DFT results

DD-r2SCANH run on GaCa2BaO4F in I4/mcm finished: calculated smallest direct gap = 7.371 eV
DFT (PBEsol) run on GaKGeO4 in I-4, -3% [110] uniaxial strain finished: calculated smallest direct gap = 2.119 eV
BEEF-vdW run on Li2MgSiTe4 in I-4 finished: calculated smallest direct gap = 1.813 eV
DD-r2SCANH run on C4H8N10O8 in P-1, +3% biaxial strain in the (001) plane, other dimensions held finished: calculated smallest direct gap = 5.606 eV
hybrid DFT (HSE06) run on yttrium scandate (YScO3) in Pmn2_1 finished: calculated smallest direct gap = 3.826 eV, hole mass (harmonic mean over directions) = 2.044 m_e
BEEF-vdW run on magnesium oxide (MgO) in I4/m finished: calculated smallest direct gap = 3.453 eV; vs experiment: MgO (Fm-3m): band gap = 7.8 eV (direct)
DFT (PBEsol) run on Sr2SnH8 in C2/m, -2% biaxial strain in the (001) plane finished: calculated smallest direct gap = 2.464 eV
DFT (r2SCAN) run on Cd2Pb3Te5 in R-3m finished: calculated smallest direct gap = 1.064 eV
hybrid DFT (HSE06) run on Ge3Sn2SeTe4 in Imm2, (001)-plane biaxial strain: +2% finished: calculated smallest direct gap = 0.341 eV, energy relative to the unstrained cell = 6.691 meV/atom, mean in-plane stress, positive in tension = 1.857 GPa
DFT (PBEsol) run on AlGa6PSb6 in Imm2, (001)-plane biaxial strain: -3% finished: calculated smallest direct gap = 0.285 eV
DFT (PBEsol) run on KAgO2 in Pmmm, -3% biaxial strain in the (001) plane finished: calculated smallest direct gap = 1.212 eV
DFT (r2SCAN) run on TiRuBi2O6 in R-3m, pressure: 6 GPa (remark: doubtful: the gap is so narrow that the bands may be crossed or inverted) finished: calculated smallest direct gap = 0.089 eV